{"formula": "Ni3PdPt4Pb4", "sg": "I4mm", "case": "+3% biaxial strain in the (100) plane", "xc": "DFT-r2SCAN", "volume [Å³ per atom]": 18}
{"formula": "Al2BaHfO6", "sg": "I-42m", "xc": "DFT-r2SCAN", "lattice constant a [Å]": 5.313, "lattice constant c [Å]": 7.564, "density [g/cm³]": 7.246, "mean distance to the nearest neighbour [Å]": 2.013}
{"formula": "AsO16P2SbSc4", "sg": "Immm", "xc": "CAM-B3LYP", "onset of strong absorption (10 per μm) [eV]": 8.787, "reflectance at 589 nm [%]": 7.976, "refractive index at 589 nm": 1.787, "extinction coefficient at 589 nm": 0.000, "refractive index at 193 nm": 1.964, "extinction coefficient at 193 nm": 0.003}
{"formula": "Ti3Sn", "sg": "Pmmn", "case": "-1% uniaxial strain along [001]", "xc": "DFT-r2SCAN", "lattice constant a [Å]": 4.770, "lattice constant b [Å]": 5.724, "lattice constant c [Å]": 5.212, "density [g/cm³]": 6.121, "mean distance to the nearest neighbour [Å]": 2.845, "shortest distance from Sn to its first shell of neighbours [Å]": 2.863, "measured": "unstrained Ti3Sn (P63/mmc): density 6 g/cm³"}
{"formula": "Ni9Sn2Zn", "sg": "P4/mmm", "xc": "SevenNet-0 (machine-learned potential)", "lowest optical phonon at the zone centre (negative if imaginary) [cm⁻¹]": 77.67}
{"formula": "AlBi2Ga", "sg": "Pmm2", "case": "biaxial ε∥ = +3%, (001) plane", "xc": "DFT-HSE06", "calculated band gap [eV]": 0.0}
{"formula": "CoFeZr", "sg": "Imma", "xc": "DFT-r2SCAN", "volume [Å³ per atom]": 14}
{"formula": "cotunnite (Cl2Pb)", "sg": "Pnma", "case": "shear strain of +2.25% between the [010] and [100] directions", "xc": "rev-vdW-DF2", "hole mass (harmonic mean over directions) [m_e]": 2.036}